First-principles data

formula  space group  system  method  electron affinity χ [eV]  measured
CdBeTe2 (cadmium beryllium telluride)  No. 26  (100) face, top layer BeTe, then CdTe, from the bulk band edges  r2SCAN+rVV10  3.44  -
IrP3O9  P-1  (001) surface, ending in half a plane of Ir over O, from the bulk band edges  HSE06  2.58  -
silica  No. 72  (011) face, top layer O, then Si, from the bulk band edges  r2SCAN  3.30  SiO2 (amorphous): electron affinity = 0.9 eV (298 K)
BaSc4Si5O17  No. 11  (001) face, top layer 2 O, then Ba (out of BaO2), 2 O, 2 Si, Sc2O2, 2 O, 2 O (out of BaO2) and Si, from the bulk band edges  r2SCAN  2.42  -